First-principles data

Q: What does r²SCAN give for SrYO(BO3) (space group No. 62)?
A: The nearest neighbours (B–O) is 1.38 Å, the nearest neighbours (Y–O) is 2.21 Å and the nearest neighbours (Sr–O) is 2.39 Å.

Q: What does r²SCAN give for Y3Co2Ge3 (space group No. 63)?
A: The rms displacement along one axis at 298 K (Y) is 0.076 Å, the rms displacement along one axis at 298 K (Co) is 0.082 Å and the rms displacement along one axis at 298 K (Ge) is 0.076 Å.

Task: estimate the r²SCAN with spin–orbit coupling result for p-type carriers in potassium tetraperoxoniobate (K3Nb(O2)4) (space group No. 121) (remark: The holes are so heavy that they may hop rather than move in bands, which the calculation assumes).
Answer: Seebeck coefficient at 600 K (doping 1e+18 per cm³) 796 μV/K, Seebeck coefficient at 600 K (doping 1e+19 per cm³) 598 μV/K, Seebeck coefficient at 600 K (doping 1e+20 per cm³) 399 μV/K and Seebeck coefficient at 600 K (doping 1e+21 per cm³) 201 μV/K

Q: What does r²SCAN+U give for ludwigite-type Ni2GaO2(BO3)?
A: The vibrational free energy (50 K) is 85 meV/atom, the vibrational free energy (100 K) is 85 meV/atom, the vibrational free energy (200 K) is 79 meV/atom, the vibrational free energy (298 K) is 66 meV/atom, the vibrational free energy (600 K) is -5 meV/atom and the vibrational free energy (1000 K) is -151 meV/atom.